First-principles data

formula  space group  system  functional  remark  result
trigonal ordered Cd0.5Zn0.5S0.5Se0.5  P3m1, #156  under uniaxial strain of +2.4% in the [0001] direction  PET-OMAD-S (machine-learned potential)  -  minimum optical phonon frequency ω_min at the Γ point (imaginary modes negative) 48.07 1/cm
ZnSiN2  P3m1  +3.6% biaxial strain in the (0001) plane, other dimensions held  LDA  -  minimum optical phonon frequency ω_min at the Γ point (imaginary modes negative) 168.7 1/cm
Al2PSb  R3m  +2.4% shear strain between [1-100] and [11-20]  GGA-PBE  -  minimum optical phonon frequency ω_min at the Γ point (imaginary modes negative) 72.93 1/cm
trigonal B1 In1 P2  P3m1, #156  -  PET-OMat-S (machine-learned potential)  -  minimum optical phonon frequency ω_min at the Γ point (imaginary modes negative) 97.98 1/cm
orthorhombic potassium scandium zirconium oxide (KScZr2O6)  Pmm2, #25  -  MACE-MPA-0 (machine-learned potential)  -  minimum optical phonon frequency ω_min at the Γ point (imaginary modes negative) -166.2 1/cm
monoclinic Fe1 Ru1 Se2 Te2  P2/m, #10  +1.5% (100) biaxial strain  PET-OMat-S (machine-learned potential)  -  minimum optical phonon frequency ω_min at the Γ point (imaginary modes negative) 113.1 1/cm
rhombohedral potassium niobium selenide (KNbSe3)  R3m, #160  -  GGA-PBEsol  -  minimum optical phonon frequency ω_min at the Γ point (imaginary modes negative) 22.21 1/cm
Sn2PbSi5  Pm  -  GFN1-xTB (tight binding)  -  minimum optical phonon frequency ω_min at the Γ point (imaginary modes negative) 26.48 1/cm
GaAlNP  P3m1  -0.8% biaxial strain in the (0001) plane  r²SCAN  -  minimum optical phonon frequency ω_min at the Γ point (imaginary modes negative) 79.59 1/cm
GaSbSe2Te  -  sheet  GGA-PBE  -  minimum optical phonon frequency ω_min at the Γ point (imaginary modes negative) -27.58 1/cm
trigonal chromium molybdenum nitride (CrMoN2)  P-3m1, #164  -  MACE-MPA-0 (machine-learned potential)  -  minimum optical phonon frequency ω_min at the Γ point (imaginary modes negative) 62.30 1/cm
ZrSiC2  P63mc  -  PET-OMat-S+D3(BJ) (machine-learned potential)  -  minimum optical phonon frequency ω_min at the Γ point (imaginary modes negative) -25.16 1/cm
orthorhombic Fe1 Se1 Te1  Pmn21, #31  under uniaxial strain of -1.5% in the [010] direction  PET-OMat-S (machine-learned potential)  -  minimum optical phonon frequency ω_min at the Γ point (imaginary modes negative) 115.3 1/cm
LuRh2As2  P4/nmm  -  MACE-MPA-0 (machine-learned potential)  doubtful: it relaxed to a cell whose proportions differ from the given one's by over 8%  minimum optical phonon frequency ω_min at the Γ point (imaginary modes negative) 44.29 1/cm
orthorhombic O4 Si1 Ti1  Cmmm, #65  -  PBEsol+U  -  minimum optical phonon frequency ω_min at the Γ point (imaginary modes negative) 161.8 1/cm
hexagonal ordered AlSe0.5S0.5  P-6m2, #187  at p = 4 GPa  PBE+D3(BJ)  -  minimum optical phonon frequency ω_min at the Γ point (imaginary modes negative) 43.48 1/cm; one-third of the trace of the high-frequency dielectric tensor 7.270
rhombohedral ordered Ga0.5Al0.5As0.5Sb0.5  R3m, #160  +1.6% (0001) biaxial strain  MACE-MPA-0 (machine-learned potential)  -  minimum optical phonon frequency ω_min at the Γ point (imaginary modes negative) 54.88 1/cm
hexagonal zirconium nitride (ZrN)  P63/mmc, #194  -  GGA-PBE  -  minimum optical phonon frequency ω_min at the Γ point (imaginary modes negative) 169.5 1/cm
rhombohedral ordered Nb0.5Ta0.5C  R-3m, #166  cell parameters taken from HfTaC2  GGA-PBEsol  -  minimum optical phonon frequency ω_min at the Γ point (imaginary modes negative) 80.38 1/cm
stannite Cu2CdSnSe4  I-42m  -2.4% biaxial strain in the (001) plane  PBE+D3(BJ)  -  minimum optical phonon frequency ω_min at the Γ point (imaginary modes negative) 56.02 1/cm
trigonal niobium carbide (Nb2C)  P-3m1, #164  -  GGA-PBEsol  -  minimum optical phonon frequency ω_min at the Γ point (imaginary modes negative) 156.2 1/cm
t-ZrO2  -  -  PET-OMat-S (machine-learned potential)  -  minimum optical phonon frequency ω_min at the Γ point (imaginary modes negative) 92.07 1/cm
rhombohedral Ba2 Bi1 O6 Sb1  R-3, #148  -  WC  -  minimum optical phonon frequency ω_min at the Γ point (imaginary modes negative) 16.75 1/cm
InAlN2  P3m1  +1.5% biaxial strain in the (0001) plane  GGA-PBE  -  minimum optical phonon frequency ω_min at the Γ point (imaginary modes negative) 147.6 1/cm